## orthorhombic Hf₅Nb₃ [#71]
DFT-r2SCAN results
magnetic moment: 0.00 μ_B/atom

## monoclinic B₂BeC₂ [#6]
r2SCANh results
magnetic moment: 0.00 μ_B/atom